Computed values

At the r²SCAN+rVV10 level, a surface W atom (bonded to 10 W, and to O of the adsorbate; 0.1 Å above the adsorbate-free surface's top heavy atom; one of 6 alike) beside intact adsorbed RuO4 on adsorbate-free W(110) (coverage 0.88 per nm²) (remark: partly dissociated, with a bond stretched by over 18%; at best metastable, as a reacted form is lower) shows a shortest bond length W-W of 2.69 Å, a longest bond length W-W of 3.22 Å and a bond length W-O (to the adsorbate) of 2.18 Å.